DFT results

PBEsol on r2SCAN geometries predicts that a recoiling N atom in Si3N4 (β-Si3N4 structure, on a threefold axis, bonded to 3 Si, 182-atom cell at 0 K, kicked along [-0.81 1 -0.19 -0.42], 18° from pointing at a bonded neighbour, on a line that passes 0.6 Å from the Si atom 1.6 Å ahead, one trajectory after a recoil of 32.6 eV) (remark: not checked against measurements) has a maximum potential energy along the trajectory relative to the perfect crystal of 23.96 eV.
LAK ΔSCF on r2SCAN geometries predicts that an O atom (bonded to 3 Hf at 1.98 to 2.31 Å; 4.9 Å from the defect's centre; 4.4 Å into the amorphous HfO2 from the electrode's outer plane) at an O vacancy (4.2 Å into the amorphous HfO2 from the electrode's outer plane) in a stack of TiN(001)/a-HfO2/TiN(001) stack with 5.2 extra O atoms per nm² (remark: atoms' shifts narrowly missed their lab check; one small model of the interface; the stack has a lower, rebuilt form; includes a wider rearrangement of the stack; the shift's zero is unsure by a few tenths of an eV) has an O 1s binding energy shift with respect to the average in defect-free amorphous HfO2 at 3–5.5 Å from the metal of 0.59 eV.
optB88-vdW//PBE0-D3(BJ) gives the gas-phase reaction CH3N(CH3)CH2C(CH3)O → CH3C(CH2)O + N(CH3)2 (remark: not checked against measurements) a 298 K enthalpy of reaction of 280.2 kJ mol⁻¹.
BEEF-vdW on rev-vdW-DF2 geometries gives an ordered monolayer of the sulfonic acid C6H6O3S (R-SO3H → RSO3* + H*, R = phenyl, H* on a surface anion) on clean monoclinic HfO2(-111) (2.29 molecules/nm², 1 per cell) (remark: this kind of calculation missed its lab check; such changes were mostly too negative) a ΔWF upon coating (vacuum-level offset, band bending not included) of -0.38 eV.
r2SCAN predicts that interstitial Zn in HfN [Fm-3m] (remark: not checked against measurements; it pushes an atom of N off its site) has a heat of solution of Zn from bulk zinc of 8.17 eV.
r2SCAN predicts that B2 LuCd has a lattice parameter a of 3.643 angstrom. In experiments on it, a = 3.64 Å (CsCl type, 298 K).
PBE0-D3(BJ)//ωB97X-D3(BJ) gives the gas-phase dissociation SeH(NEtMe) → SeH + NEtMe (remark: not checked against measurements) a bond dissociation energy D_0 of 1.93 eV.
ωB97M-V//r2SCAN+rVV10 gives the reaction Si-H* + HfCp(NMe2)3 → Si-NMe2* + HfH(C5H5)(NMe2)2 (ligand's swap with surface hydrogen) on H-terminated Si(100)-(2×1) with one H per dimer atom (A = 1.18 nm² per surface cell) (remark: not checked against measurements) an adsorption energy before reaction (negative if bound) of -0.81 eV, a reaction energy from separated reactants to separated products of 0.24 eV, an energy change from separated reactants to products still adsorbed on the surface of -0.51 eV and a desorption energy of the volatile product of 0.75 eV.